According to HSE06 on r2SCAN geometries, a Zn atom (bonded to 4 O at 1.93 to 1.96 Å) in InGaZnO<sub>4</sub> in the amorphous state (defect-free quenched configuration #5) (remark: such values missed their lab check; a learned potential made the glass) has a ⁶⁷Zn quadrupolar coupling constant C_Q of -14.1 MHz.